Calculated properties

Calculations on ordered Sn0.5Si0.25Ge0.25O2 [Cmmm] with PBEsol+D3(BJ) (remark: doubtful: it includes the strain energy of another functional's geometry) yield an energy of mixing from SnGeO4 and SnSiO4 in the Cmmm structure of -0.327 meV/atom.